Simulation summary

r²SCAN gives an Ag_i center in Mg3 Mo1 O6 in R3 a change of the cell's net moment with one Ag atom added of 1 μB.

r²SCAN gives an Ag_i center in B-type dysprosium sesquioxide (remark: 4f moments left out) a change of the cell's net moment with one Ag atom added of 0.00 μB.

r²SCAN gives an Ag_i center in Ge2 Ni5 in P63cm a change of the cell's net moment with one Ag atom added of 0.00 μB.